Computed values

optB88-vdW run on PbSnSe2 [R3m] finished: calculated band gap = 0.6 eV
BEEF-vdW run on orthorhombic Ru₃Al₅ [Amm2, orthorhombic] finished: calculated band gap = 0.0 eV
WC run on orthorhombic ordered AlP₀.₇₅Sb₀.₂₅ [Amm2, orthorhombic], -3.6% strain along [100], no Poisson relaxation finished: calculated band gap = 0.0 eV
HSE06 run on Ti6Cd2Cu [Fmmm], +2.25% uniaxial strain along [010], other dimensions held finished: calculated band gap = 0.0 eV
revM11 run on trigonal Sc₃InO₆ [P3̄m1, trigonal] finished: calculated band gap = 9.9 eV
rMS-RPBEl run on monoclinic ordered Ge₀.₂₅Si₀.₇₅ [C2/m, monoclinic] finished: calculated band gap = 0.8 eV
AM05 run on cubic BeCd₃S₄ [P4̄3m, cubic], (001) plane strained biaxially by +1% finished: calculated band gap = 1.7 eV
r2SCAN run on orthorhombic ordered Ba₀.₅Sr₀.₅ [Cmmm, orthorhombic] finished: calculated band gap = 0.0 eV